Calculations on rhombohedral AuScO2 in R-3m with SevenNet-l3i5 (machine-learned potential) yield an elastic stiffness c44 of 18.78 GPa, a Hill-averaged Poisson ratio of 0.378, a longitudinal sound velocity vl (polycrystalline) of 4.737 km/s, a polycrystalline shear wave velocity of 2.099 km/s and a Debye temperature from elastic constants of 290.7 K. With EAM (force field), we obtain for tetragonal TiFeNi2 in I4/mmm (on the lattice of TiFePt2) an elastic stiffness c44 of 36.88 GPa, a Hill-averaged Poisson ratio of 0.384, a longitudinal sound velocity vl (polycrystalline) of 3.899 km/s, a polycrystalline shear wave velocity of 1.690 km/s and a Debye temperature from elastic constants of 233.8 K. Calculations on rhombohedral MnRuIrGa in R3m with SevenNet-l3i5 (machine-learned potential) yield an elastic stiffness c44 of 45.79 GPa, a Hill-averaged Poisson ratio of 0.399, a longitudinal sound velocity vl (polycrystalline) of 4.975 km/s, a polycrystalline shear wave velocity of 2.043 km/s and a Debye temperature from elastic constants of 286.5 K. Calculations on cubic TiCu3 in Pm-3m with PBEsol yield an elastic stiffness c44 of 66.86 GPa, a highest spin magnetic moment among all atomic sites of 0.586 Bohr magnetons and a Hill-averaged Poisson ratio of 0.384. Calculations on cubic HfFeRhIn in F-43m with r2SCAN yield an elastic stiffness c44 of 111.4 GPa, a Hill-averaged Poisson ratio of 0.269, a longitudinal sound velocity vl (polycrystalline) of 5.213 km/s, a polycrystalline shear wave velocity of 2.930 km/s and a Debye temperature from elastic constants of 387.4 K. Calculations on NbPt6Ga in P4/mmm with PET-OMat-S (machine-learned potential) yield an elastic stiffness c44 of 85.63 GPa, a Hill-averaged Poisson ratio of 0.340, a longitudinal sound velocity vl (polycrystalline) of 4.275 km/s, a polycrystalline shear wave velocity of 2.105 km/s and a Debye temperature from elastic constants of 281.0 K. Calculations on trigonal BaCrPO6 in P312 with PBEsol yield an elastic stiffness c44 of 39.91 GPa, a highest spin magnetic moment among all atomic sites of 1.052 Bohr magnetons, a Hill-averaged Poisson ratio of 0.323, a longitudinal sound velocity vl (polycrystalline) of 6.370 km/s, a polycrystalline shear wave velocity of 3.256 km/s and a Debye temperature from elastic constants of 466.8 K. Calculations on trigonal ordered Mg0.25Cd0.75S0.625Se0.375 in P3m1 with PET-OMat-S (machine-learned potential) yield an elastic stiffness c44 of 15.04 GPa, a Hill-averaged Poisson ratio of 0.346, a longitudinal sound velocity vl (polycrystalline) of 4.085 km/s, a polycrystalline shear wave velocity of 1.983 km/s and a Debye temperature from elastic constants of 221.8 K. With PBEsol, we obtain for cubic LaPo in Fm-3m an elastic stiffness c44 of 5.48 GPa and a Hill-averaged Poisson ratio of 0.343. With PET-MAD-S 1.6 (machine-learned potential), we obtain for tetragonal TiPd in P4/nmm an elastic stiffness c44 of 79.80 GPa and a Hill-averaged Poisson ratio of 0.331. Calculations on tetragonal La2Pt4InSi3 in P-4m2 with PET-MAD-S 1.6 (machine-learned potential) yield an elastic stiffness c44 of 51.09 GPa, a Hill-averaged Poisson ratio of 0.373, a longitudinal sound velocity vl (polycrystalline) of 3.899 km/s, a polycrystalline shear wave velocity of 1.757 km/s and a Debye temperature from elastic constants of 220.1 K. With PET-MAD-S 1.6 (machine-learned potential), we obtain for W5Nb in P4/mmm an elastic stiffness c44 of 104.9 GPa, a Hill-averaged Poisson ratio of 0.282, a longitudinal sound velocity vl (polycrystalline) of 4.538 km/s, a polycrystalline shear wave velocity of 2.502 km/s and a Debye temperature from elastic constants of 327.4 K. Calculations on rhombohedral Zr6CBi in R-3 (on the lattice of Zr6CSb) with SevenNet-0 (machine-learned potential) yield an elastic stiffness c44 of 10.64 GPa, a Hill-averaged Poisson ratio of 0.414, a longitudinal sound velocity vl (polycrystalline) of 3.586 km/s, a polycrystalline shear wave velocity of 1.370 km/s and a Debye temperature from elastic constants of 167.3 K. With PET-OMat-S (machine-learned potential), we obtain for tetragonal Zn2N in P42/mnm an elastic stiffness c44 of 20.19 GPa, a Hill-averaged Poisson ratio of 0.330, a longitudinal sound velocity vl (polycrystalline) of 4.939 km/s, a polycrystalline shear wave velocity of 2.487 km/s and a Debye temperature from elastic constants of 352.5 K. With MACE-MPA-0 (machine-learned potential), we obtain for tetragonal Sc2NiGa in P4/mmm an elastic stiffness c44 of 50.51 GPa, a Hill-averaged Poisson ratio of 0.286, a longitudinal sound velocity vl (polycrystalline) of 5.187 km/s, a polycrystalline shear wave velocity of 2.838 km/s and a Debye temperature from elastic constants of 363.6 K. With PET-MAD-S 1.6 (machine-learned potential), we obtain for hexagonal HfZrSiP in P-6m2 an elastic stiffness c44 of 121.7 GPa, a Hill-averaged Poisson ratio of 0.267, a longitudinal sound velocity vl (polycrystalline) of 5.574 km/s, a polycrystalline shear wave velocity of 3.145 km/s and a Debye temperature from elastic constants of 390.6 K. Calculations on Mn4Al in I4/m with PET-OMat-S (machine-learned potential) yield an elastic stiffness c44 of 138.5 GPa, a Hill-averaged Poisson ratio of 0.283, a longitudinal sound velocity vl (polycrystalline) of 6.614 km/s, a polycrystalline shear wave velocity of 3.636 km/s and a Debye temperature from elastic constants of 538.2 K. With PET-OMAD-S (machine-learned potential), we obtain for In2Ga5PSb6 in R3m an elastic stiffness c44 of 21.01 GPa, a Hill-averaged Poisson ratio of 0.291, an empirical-model Hv of 3.471 GPa, a longitudinal sound velocity vl (polycrystalline) of 3.770 km/s, a polycrystalline shear wave velocity of 2.045 km/s and a Debye temperature from elastic constants of 221.3 K. Calculations on Co4Pt5Cd in P4/mmm with PET-OMat-S (machine-learned potential) yield an elastic stiffness c44 of 80.47 GPa, a Hill-averaged Poisson ratio of 0.311, a longitudinal sound velocity vl (polycrystalline) of 4.215 km/s, a polycrystalline shear wave velocity of 2.210 km/s and a Debye temperature from elastic constants of 303.4 K. Calculations on tetragonal NiW8 in I4/mmm with EAM (force field) yield an elastic stiffness c44 of 148.9 GPa, a Hill-averaged Poisson ratio of 0.278, a longitudinal sound velocity vl (polycrystalline) of 5.013 km/s, a polycrystalline shear wave velocity of 2.779 km/s and a Debye temperature from elastic constants of 369.4 K. Calculations on ScAu2Ga7 in I4/mmm with SevenNet-0 (machine-learned potential) yield an elastic stiffness c44 of 13.90 GPa, a Hill-averaged Poisson ratio of 0.429, a longitudinal sound velocity vl (polycrystalline) of 3.168 km/s, a polycrystalline shear wave velocity of 1.115 km/s and a Debye temperature from elastic constants of 141.6 K. Calculations on Al2Se3 in I41md with PET-OMAD-S (machine-learned potential) yield an elastic stiffness c44 of 19.92 GPa, a Hill-averaged Poisson ratio of 0.213, a longitudinal sound velocity vl (polycrystalline) of 3.786 km/s, a polycrystalline shear wave velocity of 2.287 km/s and a Debye temperature from elastic constants of 250.0 K. With PET-OMat-S (machine-learned potential), we obtain for tetragonal CaZr4N5 in I4/m an elastic stiffness c44 of 125.8 GPa, a Hill-averaged Poisson ratio of 0.220, a longitudinal sound velocity vl (polycrystalline) of 7.925 km/s, a polycrystalline shear wave velocity of 4.747 km/s and a Debye temperature from elastic constants of 674.6 K. Calculations on trigonal BaFeCoO6 in P312 (at 1.5 GPa) with r2SCAN yield an elastic stiffness c44 of 38.80 GPa, a highest spin magnetic moment among all atomic sites of 2.236 Bohr magnetons, a Hill-averaged Poisson ratio of 0.335, a longitudinal sound velocity vl (polycrystalline) of 5.969 km/s, a polycrystalline shear wave velocity of 2.977 km/s and a Debye temperature from elastic constants of 421.6 K. Calculations on ScCu4As2 in P42/mnm with PET-OMat-S (machine-learned potential) yield an elastic stiffness c44 of 36.54 GPa, a Hill-averaged Poisson ratio of 0.340, a longitudinal sound velocity vl (polycrystalline) of 4.758 km/s, a polycrystalline shear wave velocity of 2.343 km/s and a Debye temperature from elastic constants of 318.9 K. Calculations on CrIr2Zn in P4/mmm with MACE-MPA-0 (machine-learned potential) yield an elastic stiffness c44 of 118.6 GPa, a Hill-averaged Poisson ratio of 0.306, a longitudinal sound velocity vl (polycrystalline) of 5.174 km/s, a polycrystalline shear wave velocity of 2.734 km/s and a Debye temperature from elastic constants of 380.4 K. With PBEsol, we obtain for hexagonal FeNi7 in P-6m2 an elastic stiffness c44 of 71.82 GPa, a Hill-averaged Poisson ratio of 0.318, a longitudinal sound velocity vl (polycrystalline) of 6.175 km/s, a polycrystalline shear wave velocity of 3.191 km/s and a Debye temperature from elastic constants of 485.6 K. Calculations on CrTaNbN3 in P3m1 with PET-OMat-S (machine-learned potential) yield an elastic stiffness c44 of 152.4 GPa, a Hill-averaged Poisson ratio of 0.327, a longitudinal sound velocity vl (polycrystalline) of 6.359 km/s, a polycrystalline shear wave velocity of 3.223 km/s and a Debye temperature from elastic constants of 496.9 K. Calculations on Zn3Hg2STe4 in R3m with PET-OMat-S (machine-learned potential) yield an elastic stiffness c44 of 16.17 GPa, a Hill-averaged Poisson ratio of 0.324, a longitudinal sound velocity vl (polycrystalline) of 3.134 km/s, a polycrystalline shear wave velocity of 1.600 km/s and a Debye temperature from elastic constants of 170.8 K. With r2SCAN, we obtain for cubic MgV3N in Pm-3m an elastic stiffness c44 of 92.36 GPa, a highest spin magnetic moment among all atomic sites of 0.818 Bohr magnetons and a Hill-averaged Poisson ratio of 0.389. With SevenNet-0 (machine-learned potential), we obtain for trigonal Ti3CrAl2C2 in P3m1 an elastic stiffness c44 of 57.91 GPa, a Hill-averaged Poisson ratio of 0.324, a longitudinal sound velocity vl (polycrystalline) of 7.338 km/s, a polycrystalline shear wave velocity of 3.742 km/s and a Debye temperature from elastic constants of 528.3 K. With MACE-MPA-0 (machine-learned potential), we obtain for trigonal BaLuP2O8 in P-3m1 an elastic stiffness c44 of 28.18 GPa, a Hill-averaged Poisson ratio of 0.318, a longitudinal sound velocity vl (polycrystalline) of 4.842 km/s, a polycrystalline shear wave velocity of 2.501 km/s and a Debye temperature from elastic constants of 328.7 K.